Calculated properties

At the r2SCAN level, K2 Na2 Nb1 O12 W3 in Pmm2 shows a density of 6.63 g cm⁻³, an energy above the convex hull of competing phases of 8 meV/atom, a cohesive energy E_c of 5.83 eV per atom and an electronic density of states at the Fermi level N(E_F) of 0.18 per eV per atom. At the r2SCAN level, Ni6 Y5 in Cmmm shows a density of 6.23 g cm⁻³, an energy above the convex hull of competing phases of 3 meV/atom, a cohesive energy E_c of 4.77 eV per atom and an electronic density of states at the Fermi level N(E_F) of 0.70 per eV per atom. At the r2SCAN+U level, MnAl2O4 spinel in Fd-3m shows a density of 4.15 g cm⁻³ and an energy above the convex hull of competing phases of -35 meV/atom. Measurements on MnAl2O4 (Fd-3m) find a density of 4.03 g/cm³ (galaxite, given as specific gravity). According to r2SCAN+rVV10, RhAu4 in I4/m has a density of 17.97 g cm⁻³, an energy above the convex hull of competing phases of 95 meV/atom, a cohesive energy E_c of 4.12 eV per atom and an electronic density of states at the Fermi level N(E_F) of 0.45 per eV per atom. According to r2SCAN+rVV10, Cd2 Mg2 Se3 Te1 in C2 has a density of 4.61 g cm⁻³, an energy above the convex hull of competing phases of 49 meV/atom and a cohesive energy E_c of 3.11 eV per atom. At the r2SCAN+rVV10 level, Ge2 Mn1 Se4 in R-3m shows a density of 5.62 g cm⁻³, an energy above the convex hull of competing phases of 32 meV/atom, a cohesive energy E_c of 3.63 eV per atom and an electronic density of states at the Fermi level N(E_F) of 0.26 per eV per atom. According to r2SCAN, C1 Mn3 Si1 in Cmcm has a density of 6.23 g cm⁻³, an energy above the convex hull of competing phases of 0 meV/atom, a cohesive energy E_c of 4.62 eV per atom and an electronic density of states at the Fermi level N(E_F) of 0.36 per eV per atom. According to optB86b-vdW, AsTe2 in C2 has a density of 5.97 g cm⁻³ and an energy above the convex hull of competing phases of 51 meV/atom. According to r2SCAN+rVV10, Si2 Te1 in Cmcm has a density of 3.93 g cm⁻³, an energy above the convex hull of competing phases of 53 meV/atom, a cohesive energy E_c of 4.05 eV per atom and an electronic density of states at the Fermi level N(E_F) of 0.08 per eV per atom. At the r2SCAN level, B1 Co2 Fe2 Y1 in Cmmm shows a density of 7.06 g cm⁻³, an energy above the convex hull of competing phases of 127 meV/atom, a cohesive energy E_c of 5.04 eV per atom and an electronic density of states at the Fermi level N(E_F) of 0.52 per eV per atom. At the r2SCAN+U level, F7 Mn1 Tl1 Zr1 in Cmcm shows a density of 5.29 g cm⁻³ and an energy above the convex hull of competing phases of -7 meV/atom. According to r2SCAN, ThCo in Cmcm has a density of 11.83 g cm⁻³, an energy above the convex hull of competing phases of -55 meV/atom, a cohesive energy E_c of 5.50 eV per atom and an electronic density of states at the Fermi level N(E_F) of 0.65 per eV per atom. According to r2SCAN+U, Cr8 Cu7 O32 Zn1 in P-1 has a density of 4.23 g cm⁻³ and an energy above the convex hull of competing phases of 5 meV/atom. At the r2SCAN level, Pt2 Sc1 Si1 in Pnma shows a density of 12.00 g cm⁻³, an energy above the convex hull of competing phases of 15 meV/atom, a cohesive energy E_c of 6.21 eV per atom and an electronic density of states at the Fermi level N(E_F) of 0.34 per eV per atom. According to r2SCAN, Ag9 Cu31 in P1 has a density of 9.51 g cm⁻³, an energy above the convex hull of competing phases of 90 meV/atom, a cohesive energy E_c of 3.57 eV per atom and an electronic density of states at the Fermi level N(E_F) of 0.27 per eV per atom. According to r2SCAN, InGeO2 in R-3m has a density of 6.26 g cm⁻³, an energy above the convex hull of competing phases of 277 meV/atom, a cohesive energy E_c of 4.21 eV per atom and an electronic density of states at the Fermi level N(E_F) of 0.12 per eV per atom. At the r2SCAN level, KGdCu2P2 in P-3m1 shows a density of 5.27 g cm⁻³, an energy above the convex hull of competing phases of -31 meV/atom, a cohesive energy E_c of 4.09 eV per atom and an electronic density of states at the Fermi level N(E_F) of 0.12 per eV per atom. At the r2SCAN level, MgGaAlO4 in P4122 shows a density of 4.56 g cm⁻³, an energy above the convex hull of competing phases of -17 meV/atom and a cohesive energy E_c of 5.62 eV per atom. According to optB86b-vdW, Ge1 Na2 Pt2 in P-3m1 has a density of 8.50 g cm⁻³, an energy above the convex hull of competing phases of 154 meV/atom and an electronic density of states at the Fermi level N(E_F) of 0.34 per eV per atom. According to r2SCAN, Cr1 Li4 O5 in C2/c has a density of 2.82 g cm⁻³, an energy above the convex hull of competing phases of 22 meV/atom and a cohesive energy E_c of 4.47 eV per atom. According to r2SCAN, Ni2 W1 in Immm has a density of 13.77 g cm⁻³, an energy above the convex hull of competing phases of 24 meV/atom, a cohesive energy E_c of 5.79 eV per atom and an electronic density of states at the Fermi level N(E_F) of 0.58 per eV per atom. According to r2SCAN, C4 N6 in Cmce has a density of 1.49 g cm⁻³, an energy above the convex hull of competing phases of 716 meV/atom and a cohesive energy E_c of 5.21 eV per atom. According to r2SCAN, ordered Mg1.5Cd0.5Au in P-3m1 has a density of 8.65 g cm⁻³, an energy above the convex hull of competing phases of -4 meV/atom, a cohesive energy E_c of 2.64 eV per atom and an electronic density of states at the Fermi level N(E_F) of 0.26 per eV per atom. According to r2SCAN, Bi3OsTa12O36 in Cm has a density of 8.92 g cm⁻³, an energy above the convex hull of competing phases of 95 meV/atom and a cohesive energy E_c of 6.76 eV per atom.